{"compound": "tetragonal HgGeSb2", "space_group": "I-42d, no. 122", "system": "(112) face", "method": "r2SCAN+rVV10", "surface formation energy [J/m²]": 0.48}
{"compound": "Bi3Ta12MoO36", "space_group": "P1", "method": "r²SCAN", "E_f [eV per atom]": -2.77}
{"compound": "tetragonal W5Ge3", "space_group": "I4/mcm, no. 140", "method": "r²SCAN", "shear modulus of elasticity [GPa]": 97, "Young's modulus of elasticity [GPa]": 259}
{"compound": "monoclinic La2Co", "space_group": "C2/m, no. 12", "system": "(40-1) face, spin-unpolarized", "method": "r2SCAN+rVV10", "surface formation energy [J/m²]": 0.90}
{"compound": "BaZnBi2", "space_group": "I4/mmm", "system": "(118) surface", "method": "PBEsol", "surface formation energy [J/m²]": 0.51}
{"compound": "monoclinic Li5InSe4", "space_group": "P21/m, no. 11", "method": "r²SCAN", "E_f [eV per atom]": -1.24}
{"compound": "CaRh6SiSb3", "space_group": "P-6m2", "method": "r²SCAN", "shear modulus of elasticity [GPa]": 72, "Young's modulus of elasticity [GPa]": 189}
{"compound": "triclinic Ag8Hg16In7RhSe32", "space_group": "P1, no. 1", "method": "r2SCAN+rVV10", "max. atomic moment [Bohr magnetons]": 0.88, "Js [T]": 0.00, "absolute value of the spin polarization at EF [%]": 0.00, "FM stabilisation energy against the most favourable competing order [meV per magnetic atom]": -6}
{"compound": "Bi2O2(TeO3)", "space_group": "Aem2", "method": "r²SCAN", "E_f [eV per atom]": -1.27}
{"compound": "hexagonal Zr4SiC3", "space_group": "P63/mmc, no. 194", "method": "LDA", "bulk elastic modulus [GPa]": 198}
{"compound": "Cu23Ag17", "space_group": "P1", "method": "r²SCAN", "shear modulus of elasticity [GPa]": 30, "Young's modulus of elasticity [GPa]": 83}
{"compound": "monoclinic CoSbSe", "space_group": "P2/m, no. 10", "method": "LDA", "shear modulus of elasticity [GPa]": 62, "Young's modulus of elasticity [GPa]": 158}
{"compound": "orthorhombic Mo2Be3B2", "space_group": "Cmmm, no. 65", "system": "(151) face", "method": "r²SCAN", "surface formation energy [J/m²]": 1.96}
{"compound": "ZnSc4N3", "space_group": "P63/mmc", "method": "r²SCAN", "V/N [Å³ per atom]": 13.6}
{"compound": "rhombohedral Zr3N2", "space_group": "R-3c, no. 167", "method": "r²SCAN", "calculated VBM–CBM gap [eV]": 0.00}
{"compound": "Ga2SbAs", "space_group": "I-42d", "method": "DD-r2SCANH with spin-orbit coupling", "calculated VBM–CBM gap [eV]": 0.77, "observed": "GaAs0.5Sb0.5 (alloy, F-43m): band gap = 0.81 eV"}